Simulation summary

Mg migration in bulk Mo by GGA-PBEsol (remark: the same calculation in r2SCAN missed its lab check) -> energy of the substitutional Mg above the most stable state of Mg there 0.00 eV, energy of the pair of substitutional Mg and a vacancy on Mo sites above the most stable state of Mg there 2.84 eV
Mg migration in bulk Al by GGA-PBEsol (remark: the same calculation in r2SCAN missed its lab check) -> energy of the substitutional Mg above the most stable state of Mg there 0.00 eV, energy of the pair of substitutional Mg and a vacancy on Al sites above the most stable state of Mg there 0.75 eV